Simulation summary

C18H14ClP (P-1) by r2SCAN+rVV10 shifted to the HSE06 gap → photon energy at which the direct absorption coefficient reaches 1 μm⁻¹ 4.20 eV, calculated absorption edge offset above Eg 0.03 eV, photon energy at which the direct absorption coefficient reaches 10 μm⁻¹ 4.26 eV, α_dir(589 nm) 0.00 per μm, ideal solar cell efficiency for a 0.5 μm thick absorber with direct absorption only 0.0 %
Ca2CuAu (Amm2) by r²SCAN → average Bader volume per Ca atom 15.6 Å^3, average Bader volume per Cu atom 29.6 Å^3, average Bader volume per Au atom 37.2 Å^3
Al9CrO12(BO3)2 (P1) by r2SCAN+U → net magnetic moment μ 0.10 μB/atom
Hf3RhIrCuAl3 (P-6) by r²SCAN → reflectance (λ = 450 nm) 53 %, reflectance (λ = 550 nm) 54 %, reflectance (λ = 633 nm) 58 %, reflectance (λ = 650 nm) 59 %